First-principles data

trigonal La6Mn2InGaS14 (P3) by B1WC (remark: not the ground state; doubtful: it includes the strain energy of another functional's geometry) => ΔE_mix vs. P63 La3MnGaS7 and P63 La3MnInS7 1.354 meV/atom